DFT results

| compound | case | theory | remark | result |
|---|---|---|---|---|
| clean Mo(110) | Mo(CO)6 adsorbed on a full inhibitor layer of 1,3-dimethylimidazol-2-ylidene (bound by IMe → C5H7N2* + ½ H2; 2.6 per nm²), less one molecule per cell,, in-plane cell area 1.54 nm², pressure of the gas 10 Pa | transition-state theory on r2SCAN+rVV10 | not checked against measurements; with estimated vibrations | log10(equilibrium coverage) of the molecularly adsorbed species at 250 °C, as a fraction of sites and with reactions neglected -9.4 |
| free-standing (011) slab of polar orthorhombic (Pca21) HfO₂ with 8 cation layers | biaxially strained by -3%, positive and negative faces capped with OH⁻ and H⁺ respectively, 1 of each per 35 Å² cell, polar axis [001] | one-shot HSE06 on r2SCAN+rVV10 orbitals and geometries | this method missed its lab check; it may have no barrier to the lower form; sensitive to the arrangement of H; only metastable; the k-mesh can miss a band edge | ionisation potential from the bulk valence band maximum at the positively polarised face 7.94 eV; IP (bulk VBM, P⁻ surface) 7.26 eV |